We ran r2SCAN on a defect pair of a N self-interstitial and P incorporated on the N sublattice in α-GaN (charge 0, Cs symmetry, local vibrational mode: the 2nd highest of 4) and found that its fractional contribution of the defect's nitrogen atom to the kinetic energy of the mode is 0.55, its squared amplitude of the normalized mass-weighted eigenvector on a nearby N atom (larger value of 2 such atoms) is 0.18, its modal KE fraction (nearby N, lower value of 2) is 0.17 and its inclination to the c axis of the motion of the nitrogen atom in the defect is 90 degrees.